DFT results

bare Al(111), surface Al atom (bonded to 7 Al, and to C of the adsorbate; 0.2 Å above the adsorbate-free surface's top heavy atom) beside intact adsorbed CO2, coverage 0.91 per nm² by r2SCAN+rVV10 (remark: at best metastable, as a reacted form is lower) -> min. Al-Al bond distance 2.74 Å, longest Al-Al bond distance 2.90 Å, surface–adsorbate Al–C bond length 2.06 Å